crystal & symmetry & system & theory & true shear stress at a shear strain of 1.4% [GPa] & true shear stress at a shear strain of 3.5% [GPa] & true shear stress at a shear strain of 7% [GPa] & true shear stress at a shear strain of 10.5% [GPa] & true shear stress at a shear strain of 14% [GPa] & true shear stress at a shear strain of 17.5% [GPa] \\
\hline
aluminum nitride (AlN) & P6_3mc, #186 & WZ structure, constant hydrostatic P = 8 GPa, (0001)[1-100] shear loading, other σ_ij relaxed, stress and strain referenced to the unsheared crystal at P & r2SCAN meta-GGA & 1.77 & 4.39 & 8.54 & 12.2 & 15.3 & 17.8 \\